Calculated properties

Q: What does r2SCAN+rVV10 give for tetragonal ordered Mg0.4Cd0.6Se(001) in I-4m2 (terminated by a half layer of Cd, with Se, Mg, Se, Cd, Se and Mg beneath, from the bulk band edges)?
A: The electron affinity is 4.20 eV.

Q: What does r2SCAN give for tin dissolved at low concentration in tetragonal BaTiCuAs2 in I-4m2 (remark: it replaces Ba; with a chemical potential of -2.31 eV for the replaced atom)?
A: The heat of solution from its element is 0.50 eV.

Q: What does r2SCAN+rVV10 give for trigonal NdSmGeI2 in P3m1?
A: The layer thickness between outermost nuclei is 7.31 Å, the layer strain when freed is 0.0 %, the layer spacing in the crystal is 10.75 Å and the shortest contact between layers is 4.25 Å.

Task: estimate the r2SCAN result for rhombohedral ScIn(BO3)2(10-17) in R-3 (terminated by a half layer of InO2, with BO beneath, from the bulk band edges).
Answer: ionization potential 7.49 eV

Q: What does r2SCAN give for monoclinic Ag2NiRhF8 in P2/m?
A: The nearest neighbours (Ni–F) is 1.89 Å, the nearest neighbours (Rh–F) is 1.97 Å and the nearest neighbours (Ag–F) is 2.25 Å.

Task: estimate the r2SCAN with HSE06 band edges result for a Ru-site vacancy in half-Heusler TaRuSb.
Answer: transition level above valence band (+2/+1) 1.27 eV, transition level below conduction band (+2/+1) 0.02 eV, transition level above valence band (+1/0) 1.29 eV and transition level below conduction band (+1/0) 0.01 eV

Q: What does HSE06 give for monoclinic LuNbO4(11-1) in P2/c (O-terminated, with 2 O beneath, from the bulk band edges)?
A: The electron affinity is 3.30 eV.

Q: What does r2SCAN give for a neutral Ba-site vacancy in trigonal Ba3Bi2MgO9 in P-3m1 (lattice site 1a (0 0 0), μ_Ba at the Ba-rich limit)?
A: The formation energy is 9.87 eV.

Task: estimate the r2SCAN result for the complex formed by a Ge dopant on an Y site and a H interstitial in C-type Y2O3 (remark: some electrons of Ge_Y–H_i(-4) may be the host's own).
Answer: transition level above valence band (-2/-4) 4.74 eV

Q: What does r2SCAN give for the complex formed by a C dopant on an As site and a Zn dopant on a Ga site in CuAu-I ordered In0.5Ga0.5As in P-4m2 (ordered alloy structure) (remark: at or just beyond a band edge in HSE06)?
A: The transition level above valence band (-1/-2) is -0.27 eV.

Q: What does r2SCAN give for a neutral Rh-site vacancy in Heusler Rh2MnGe in Fm-3m (Rh-rich)?
A: The unrelaxed formation energy is 1.21 eV and the change of net moment is -2.7 μB.

Q: What does r2SCAN give for hexagonal CoNb3S6(10-10) in P6322 (terminated by a half layer of Nb2S4, with CoNb2S4 beneath)?
A: The moment within spheres of topmost atoms (Co) is 1.69 μB.

Q: What does HSE06 give for the (01-11) face of trigonal La2O2(CN2) in P-3m1 (O-terminated, with N beneath, from the bulk band edges)?
A: The ionization potential is 5.93 eV.

Q: What does r2SCAN give for tetragonal Pd5InSe(001) in P4/mmm (terminated by a half layer of Se, with 2 Pd beneath)?
A: The surface energy is 0.77 J/m².

Task: estimate the r2SCAN+rVV10 with HSE06 band edges result for a Se-site vacancy in triclinic K2GeSe3 in P-1 (2i position, fractional coordinates 0.37, 0.81, 0.92) (remark: further charges may be stable).
Answer: unpaired electrons (charge +2) 0.00, unpaired electrons (charge +1) 1 and unpaired electrons (charge 0) 0.00

Task: estimate the r2SCAN+rVV10 result for trigonal Bi2Se(0001) in P-3m1 (Se-terminated, with Bi beneath).
Answer: work function 5.00 eV